{"formula": "ZnGaInO4", "sg": "P2/m", "case": "complex formed by Hf incorporated on the In sublattice and Li incorporated on the Zn sublattice, Ga and Zn ordered in rows, charge +1, spin 1/2, on the In site with 6 O at a mean 2.19 Å, about C1 symmetry, nucleus: In with 6 O at 2.16 to 2.23 Å, 4.63 Å from the atom with the most spin", "xc": "r2SCAN on HSE06 geometries", "remark": "the isotropic part lacks core polarization", "isotropic ¹¹⁵In hyperfine coupling a [MHz]": -23.7, "axial ¹¹⁵In hyperfine coupling b (A∥ = a + 2b) [MHz]": 0.60}
{"formula": "wurtzite GaN", "sg": "P63mc", "case": "Fe on Ga's site next to In on Ga's site, charge +1, spin 2, about Cs symmetry, nucleus: In with 4 N at 2.09 to 2.16 Å, part of the defect, 3.2 Å from the atom with the most spin", "xc": "DD-PBE0 on HSE06 geometries", "remark": "the isotropic part lacks core polarization", "isotropic ¹¹⁵In hyperfine coupling a [MHz]": 26.8, "axial ¹¹⁵In hyperfine coupling b (A∥ = a + 2b) [MHz]": -0.10}
{"formula": "c-In2O3", "case": "complex formed by Mg incorporated on the In sublattice and N incorporated on the O sublattice, charge +2, spin 1, on the In site with 6 O at a mean 2.19 Å, about C1 symmetry, nucleus: In with 5 O at 2.10 to 2.18 Å and 1 N at 2.51 Å, 2.51 Å from the atom with the most spin", "xc": "DD-PBE0 on HSE06 geometries", "remark": "the isotropic part lacks core polarization", "isotropic ¹¹⁵In hyperfine coupling a [MHz]": -6.60, "axial ¹¹⁵In hyperfine coupling b (A∥ = a + 2b) [MHz]": 6.69}
{"formula": "zinc-blende InP", "case": "As incorporated on the In sublattice, charge +1, spin 1/2, about Td symmetry, nucleus: In with 4 P at 2.56 Å, 4.97 Å from the atom with the most spin, mean of 12 alike", "xc": "DD-PBE0 on HSE06 geometries", "remark": "the isotropic part lacks core polarization", "isotropic ¹¹⁵In hyperfine coupling a [MHz]": -3.67, "axial ¹¹⁵In hyperfine coupling b (A∥ = a + 2b) [MHz]": -0.12}